First-principles data

optB86b-vdW gives L12 Cu3Pd (biaxially strained by +1.6% in the (001) plane, cell otherwise fixed) a computed band gap of 0.00 eV. In experiments on unstrained Cu3Pd (Fm-3m), the band gap is 0 eV (a metal, no gap).